First-principles data

* rutile-phase TiO2 containing 2 Al in place of Ti and 1 vacant O site per 16 formula units, lowest arrangement found, (001) film clamped to the lattice of RuO2, space group Fmm2: LDA (remark: not checked against measurements; the rutile cell can't hold a distortion that may lower it) deformation energy vs. the unstressed lattice 35.7 meV per formula unit, average in-plane stress (tensile positive) -8.4 GPa, biaxial strain (positive = tensile) -2.33 %
* perovskite modification of CaHfO3, (110)-oriented film under 0% biaxial strain, space group P-1: r2SCAN+rVV10 (remark: not checked against measurements) deformation energy vs. the unstressed lattice 9.7 meV per formula unit, average in-plane stress (tensile positive) -0.3 GPa
* rock-salt phase of MgO, (001) film at 0% biaxial strain, space group Fm-3m: PBEsol (remark: not checked against measurements) deformation energy vs. the unstressed lattice 0.0 meV per formula unit, average in-plane stress (tensile positive) 0.0 GPa
* perovskite modification of LaLuO3, (001)-oriented film under -1% biaxial strain, space group P21/m: LDA (remark: not checked against measurements) deformation energy vs. the unstressed lattice 12.5 meV per formula unit, average in-plane stress (tensile positive) -2.9 GPa
* rutile-phase TiO2 with 1 substitutional Ge on the Ti sublattice per 8-formula-unit supercell, (110) film coherently strained to MoO2, space group Cm: PBEsol (remark: not checked against measurements; for one orientation of the dopants) deformation energy vs. the unstressed lattice 149.8 meV per formula unit, average in-plane stress (tensile positive) -8.0 GPa, strain applied to the film plane via the basal-plane lattice parameter (tension positive) 5.89 %, in-plane epitaxial strain applied through c (positive for tension) -5.55 %
* rutile phase of TiO2, (100) film at +0.5% biaxial strain, space group Pnnm: LDA (remark: not checked against measurements) deformation energy vs. the unstressed lattice 1.6 meV per formula unit, average in-plane stress (tensile positive) 1.6 GPa
* anatase TiO2 with 1 Hf for Ti in 8 formula units, (001) film at 0% biaxial strain, space group P-42m: PBEsol (remark: not checked against measurements) deformation energy vs. the unstressed lattice 0.0 meV per formula unit, average in-plane stress (tensile positive) 0.0 GPa
* Sr3Hf2O7 in the Ruddlesden-Popper structure, (001) film at 0% biaxial strain, space group Cmc21: r2SCAN+rVV10 (remark: not checked against measurements) deformation energy vs. the unstressed lattice 0.4 meV per formula unit, average in-plane stress (tensile positive) 0.0 GPa
* rutile TiO2 with 1 Al for Ti and 1 interstitial H in 8 formula units, lowest arrangement found, (110) film clamped to the lattice of SnO2, space group P1: LDA (remark: not checked against measurements) deformation energy vs. the unstressed lattice 325.9 meV per formula unit, average in-plane stress (tensile positive) 18.1 GPa, strain applied to the film plane via the basal-plane lattice parameter (tension positive) 4.09 %, in-plane epitaxial strain applied through c (positive for tension) 9.56 %
* rutile TiO2 with 2 Y for Ti and 1 O vacancy in 8 formula units, lowest arrangement found, (101) film clamped to the lattice of SnO2, space group P1: LDA (remark: not checked against measurements) deformation energy vs. the unstressed lattice 5.9 meV per formula unit, average in-plane stress (tensile positive) 2.5 GPa, strain applied to the film plane via the basal-plane lattice parameter (tension positive) 0.61 %, in-plane epitaxial strain applied through c (positive for tension) 2.96 %
* perovskite modification of SrTiO3, (110) film at -3% biaxial strain, space group Imm2: PBEsol (remark: not checked against measurements) deformation energy vs. the unstressed lattice 108.5 meV per formula unit, average in-plane stress (tensile positive) -10.8 GPa
* rutile-phase TiO2 containing 2 Al in place of Ti and 1 vacant O site per 8 formula units, (110) layer lattice-matched by strain to RuO2, lowest in energy of the arrangements tried, Cm space group: LDA (remark: not checked against measurements) deformation energy vs. the unstressed lattice 70.3 meV per formula unit, average in-plane stress (tensile positive) 7.0 GPa, strain applied to the film plane via the basal-plane lattice parameter (tension positive) -1.63 %, in-plane epitaxial strain applied through c (positive for tension) 5.13 %
* Sr2TiO4 in the Ruddlesden-Popper structure, (001)-oriented film under +1% biaxial strain, space group I4/mmm: r2SCAN+rVV10 (remark: not checked against measurements) deformation energy vs. the unstressed lattice 16.6 meV per formula unit, average in-plane stress (tensile positive) 2.7 GPa
* MgO:Be (rock salt, 4 Be_Mg in 16 f.u.), fully strained (111) epitaxial film on TiN, one quasi-random configuration, SG P1: PBEsol (remark: not checked against measurements; for one orientation of the dopants) deformation energy vs. the unstressed lattice 1.6 meV per formula unit, average in-plane stress (tensile positive) 2.1 GPa, biaxial strain (positive = tensile) 0.69 %
* rutile-phase TiO2 containing 2 Ga in place of Ti and 1 vacant O site per 8 formula units, most energetically favorable configuration examined, (101) film epitaxially constrained to the IrO2 lattice, symmetry P1: PBEsol (remark: not checked against measurements; for one orientation of the dopants) deformation energy vs. the unstressed lattice 10.2 meV per formula unit, average in-plane stress (tensile positive) -3.4 GPa, strain applied to the film plane via the basal-plane lattice parameter (tension positive) -2.65 %, in-plane epitaxial strain applied through c (positive for tension) 6.28 %
* rutile TiO2 with 1 Ge for Ti in 8 formula units, (101) film clamped to the lattice of SnO2, space group P1: r2SCAN+rVV10 (remark: not checked against measurements) deformation energy vs. the unstressed lattice 137.3 meV per formula unit, average in-plane stress (tensile positive) 12.0 GPa, strain applied to the film plane via the basal-plane lattice parameter (tension positive) 4.01 %, in-plane epitaxial strain applied through c (positive for tension) 8.70 %
* rutile-phase TiO2 containing 2 Al in place of Ti and 1 vacant O site per 16 formula units, (100) film, biaxial strain ε = -2%, minimum-energy configuration among those sampled, Cm space group: r2SCAN+rVV10 (remark: not checked against measurements; the rutile cell can't hold a distortion that may lower it) deformation energy vs. the unstressed lattice 24.7 meV per formula unit, average in-plane stress (tensile positive) -6.5 GPa
* perovskite modification of BaZrO3, (001)-oriented film under -1% biaxial strain, space group I4/mcm: r2SCAN+rVV10 (remark: not checked against measurements) deformation energy vs. the unstressed lattice 13.9 meV per formula unit, average in-plane stress (tensile positive) -3.1 GPa
* perovskite modification of CaZrO3, (001)-oriented film under +2% biaxial strain, space group P21/m: PBEsol (remark: not checked against measurements) deformation energy vs. the unstressed lattice 49.6 meV per formula unit, average in-plane stress (tensile positive) 6.1 GPa
* rutile-phase TiO2 with 1 substitutional Sn on the Ti sublattice per 8-formula-unit supercell, P1 structure, (101) film constrained to the SnO2 lattice: r2SCAN+rVV10 (remark: not checked against measurements; for one orientation of the dopants) deformation energy vs. the unstressed lattice 84.3 meV per formula unit, average in-plane stress (tensile positive) 9.8 GPa, strain applied to the film plane via the basal-plane lattice parameter (tension positive) 2.98 %, in-plane epitaxial strain applied through c (positive for tension) 7.32 %
* rutile-phase TiO2 containing 2 Al in place of Ti and 1 vacant O site per 8 formula units, film orientation: (101), biaxial strain: +2%, space group: P1, configuration: lowest in energy found: LDA (remark: not checked against measurements) deformation energy vs. the unstressed lattice 24.2 meV per formula unit, average in-plane stress (tensile positive) 6.2 GPa
* anatase cell of 8 TiO2 units with 1 of its titanium atoms replaced by tin, (001)-oriented film under -2% biaxial strain, space group P-42m: r2SCAN+rVV10 (remark: not checked against measurements; its symmetry isn't settled) deformation energy vs. the unstressed lattice 25.4 meV per formula unit, average in-plane stress (tensile positive) -5.8 GPa
* perovskite modification of SrHfO3, (111)-oriented film under +2% biaxial strain, space group P21/c: LDA (remark: not checked against measurements) deformation energy vs. the unstressed lattice 45.5 meV per formula unit, average in-plane stress (tensile positive) 5.7 GPa
* perovskite modification of BaSnO3, (111)-oriented film under -2% biaxial strain, space group R-3m: r2SCAN+rVV10 (remark: not checked against measurements) deformation energy vs. the unstressed lattice 61.8 meV per formula unit, average in-plane stress (tensile positive) -7.2 GPa
* Sr5Ti4O13 in the Ruddlesden-Popper structure, (001) film at -3% biaxial strain, space group Ccce: r2SCAN+rVV10 (remark: not checked against measurements) deformation energy vs. the unstressed lattice 508.0 meV per formula unit, average in-plane stress (tensile positive) -9.9 GPa
* rock-salt MgO with 4 Be for Mg in 16 formula units, one quasi-random cell, (111) film at -1% biaxial strain, space group P1: LDA (remark: not checked against measurements; for one orientation of the dopants) deformation energy vs. the unstressed lattice 3.7 meV per formula unit, average in-plane stress (tensile positive) -3.4 GPa
* rutile phase of TiO2, (110) film strained 50% of the way to the lattice of IrO2, space group Cmm2: LDA (remark: not checked against measurements) deformation energy vs. the unstressed lattice 48.5 meV per formula unit, average in-plane stress (tensile positive) 5.7 GPa, strain applied to the film plane via the basal-plane lattice parameter (tension positive) -1.23 %, in-plane epitaxial strain applied through c (positive for tension) 3.78 %
* perovskite modification of BaTiO3, (001)-oriented film under -3% biaxial strain, space group P4mm: r2SCAN+rVV10 (remark: not checked against measurements) deformation energy vs. the unstressed lattice 59.9 meV per formula unit, average in-plane stress (tensile positive) -6.4 GPa
* perovskite modification of BaTiO3, (111)-oriented film, in-plane lattice constants fixed to those of SrRuO3, space group R3m: PBEsol (remark: not checked against measurements) deformation energy vs. the unstressed lattice 64.3 meV per formula unit, average in-plane stress (tensile positive) -8.0 GPa, biaxial strain (positive = tensile) -2.26 %
* Hf-substituted perovskite SrTiO3 (1 Hf on Ti sites per 4 formula units), epitaxial (001) film, +2% in-plane biaxial strain, P1 symmetry: r2SCAN+rVV10 (remark: not checked against measurements; for one orientation of the dopants) deformation energy vs. the unstressed lattice 48.6 meV per formula unit, average in-plane stress (tensile positive) 4.7 GPa
* perovskite SrTiO3 with 3 Ba for Sr in 4 formula units, lowest arrangement found, (110) film at +2% biaxial strain, space group Pm: r2SCAN+rVV10 (remark: not checked against measurements; for one orientation of the dopants) deformation energy vs. the unstressed lattice 41.2 meV per formula unit, average in-plane stress (tensile positive) 5.0 GPa
* rutile-phase TiO2 containing 1 Mg in place of Ti and 1 vacant O site per 8 formula units, most energetically favorable configuration examined, (101) film epitaxially constrained to the SnO2 lattice, symmetry P1: PBEsol (remark: not checked against measurements; for one orientation of the dopants) deformation energy vs. the unstressed lattice 81.9 meV per formula unit, average in-plane stress (tensile positive) 8.3 GPa, strain applied to the film plane via the basal-plane lattice parameter (tension positive) 3.46 %, in-plane epitaxial strain applied through c (positive for tension) 8.01 %